Cr2N in I41/amd was studied in r²SCAN (remark: doubtful), where its enthalpy of formation equals -0.18 eV per atom. When Cr2N (hexagonal, P-31m) is measured, the formation enthalpy is -114.2 kJ/mol (298 K).